Simulation summary

formula; symmetry; theory; average DOS within approximately ±0.4 eV of the Fermi level [states/eV per atom]
Cd2SSe; R-3m, No. 166; PBE+D3; 0.108